First-principles data

compound  symmetry  system  functional  result
chalcopyrite CuSe2Tl(110) surface  -  6.2 Å film  r2SCAN meta-GGA  ionization energy 5.1 eV
trigonal GaIn2Sb3  P3m1, No. 156  -  DFT (PBEsol)  volume 33 A^3/atom